CdCu$_{2}$SiS$_{2}$Te$_{2}$ (space group C2)
functional: DFT (LDA)
heat of formation: -0.35 eV/atom

ZrPd2Sn (space group Fm-3m)
functional: PET-MAD-S 1.6 (machine-learned potential)
remark: without LO-TO splitting
maximum zone-center phonon frequency (no LO-TO splitting): 153 cm-1

K2Li2SeTe (space group P4mm), -1.2% uniaxial strain along [110]
functional: r2SCAN+D3(BJ)
volume per atom: 26.2 A^3/atom

Ca2Mg2AsSe2Cl (space group Imm2)
functional: HSE03
volume per atom: 23.7 A^3/atom

InIrFeHf (space group F-43m)
functional: OFR2
volume per atom: 15.7 A^3/atom

Ga$_{3}$In$_{3}$Co$_{4}$Mn$_{2}$ (space group I4/mmm)
functional: DFT-r2SCAN
remark: doubtful
maximum zone-centre phonon frequency ω$_{max}$ of the modelled cell: 240.5 cm-1
energy of mixing ΔE$_{mix}$ (reference states: MnCo$_{2}$Ga$_{3}$ and MnCo$_{2}$In$_{3}$, both in space group P4/mmm): 68.82 meV/atom

rhombohedral RuNaF6 (space group R-3)
functional: DFT-HSE06
remark: doubtful: it relaxed to a cell whose proportions differ from the given one's by over 8%
computed bandgap: 3.78 eV

PdScP (space group P-62m)
functional: DFT-HSE06
DOS within ~0.2 eV of E$_{F}$: 0.111 states/eV per atom

Lu$_{4}$Ba$_{3}$O$_{9}$ (space group R3)
functional: optB86b-vdW
remark: doubtful: it includes the strain energy of another functional's geometry
heat of formation: -3.46 eV/atom

calcium fluoride (space group Fm-3m), started as fluorite
functional: MS-PBEl
heat of formation: -3.85 eV/atom
experimental value: formation enthalpy = -1220 kJ/mol (298 K)

RhInF$_{6}$ (space group R-3)
functional: PET-MAD-S 1.6+D3(BJ) (machine-learned potential)
frequency of the lowest Γ-point optical mode (negative values denote imaginary frequencies): 152.4 cm-1

AlGaN$_{2}$ (space group P4/mmm), +3% uniaxial strain along [100]
functional: DFT-r2SCAN
energy relative to the unstrained structure: 11.13 meV/atom
uniaxial normal stress (compression negative): 13.01 GPa

zinc-blende indium nitride, +1.2% biaxial strain in the (001) plane
functional: vdW-DF3-opt1
energy relative to the unstrained structure: 1.574 meV/atom
mean in-plane stress σ$_{∥}$ (positive = tensile): 1.460 GPa

TlScLi$_{2}$S$_{2}$Se$_{2}$ (space group P1), -2.25% uniaxial strain along [010]
functional: PET-MAD-S 1.6 (machine-learned potential)
remark: without LO-TO splitting
maximum zone-center phonon frequency (no LO-TO splitting): 370 cm-1

GaAlSTe$_{2}$ (space group Cc)
functional: DFT-PBEsol
relative permittivity ε$_{r}$ (electronic contribution, averaged over directions): 8.167
n$_{avg}$ (long-wavelength limit, mean over directions): 2.858

TiCs$_{2}$Se$_{3}$ (space group Cmcm), +2% biaxial strain in the (010) plane, other dimensions held
functional: AM05
computed minimum direct band gap: 1.053 eV